Simulation summary

Formula  Space group  System  Functional  Remark  Result
orthorhombic BBaF₅(100) surface  Pmn2₁, no. 31  9.9 Å slab  PBEsol+D3  doubtful: it includes the strain energy of another functional's geometry  γ_surf 0.5 J m⁻²
BaOsFeO6  P312  (11-20) surface, 7.6 Å film  vdW-DF-C09  -  electronic density of states near the Fermi level (within about 0.2 eV) 0.409 states/eV per atom; spin polarization around the Fermi energy 9.75 %; maximum local spin moment 3.829 μ_B
rhombohedral In₂LaMgPd₄(112̄0) surface  R3̄m, no. 166  11.3 Å slab  hybrid DFT (HSE06)  -  calculated electronic band gap 0.0 eV
orthorhombic CoFe₂Mn₂(010) surface  Fmmm, no. 69  5.9 Å slab  DFT (PBEsol)  doubtful  mean nearest-neighbour distance 2.365 Å; slab thickness between the outermost nuclei 4.103 Å; shortest nearest-neighbor distance 2.314 Å
triclinic Ba₅In₄Mg₄  P1̄, no. 2  neutral interstitial H atom (Hᵢ), 26 atoms/cell  vdW-DF-cx  -  electronic density of states near the Fermi level (within about 0.4 eV) 0.763 states/eV per atom
perovskite barium stannate  -  Sn-site Rh (Rh_Sn), on 1 of 8 sublattice sites  PBEsol+SOC  doubtful  net spin magnetic moment per cell 0.389 μ_B; maximum local spin moment 0.228 μ_B; maximum magnitude of the site-projected orbital moment 0.361 μ_B
orthorhombic Pb₅S₃SeTe(100) surface  Imm2, no. 44  8.5 Å slab  HISS+SOC  doubtful: it includes the strain energy of another functional's geometry  γ_surf 0.2 J m⁻²
Na2BeS2  C2/c  -  hybrid DFT (HSE06)  -  calculated largest energy gap near the Fermi level 4.615 eV; calculated energy of the lowest unoccupied state relative to the highest occupied state 4.615 eV
VNbO4  P-421m  (100) surface, 7.0 Å film  DFT (r2SCAN)  -  maximum local spin moment 1.720 μ_B
orthorhombic Ca₂N₃Nb  Cmc2₁, no. 36  N-site C (C_N) (5-fold site), x_C = 8.33%  r²SCAN+D3(BJ)-ATM  -  net spin magnetic moment per cell 1 μ_B; maximum local spin moment 0.472 μ_B
tetragonal AsB₄PSb₂  I4̄2m, no. 121  neutral Sb-on-P antisite defect (Sb_P), 40-atom cell, chemical potentials of the pure elements  DFT (r2SCAN)  -  formation energy E_f 1.4 eV
tetragonal BiSeY(100) surface  P4/nmm, no. 129  6.3 Å slab  DFT (r2SCAN)  -  calculated electronic band gap 0.0 eV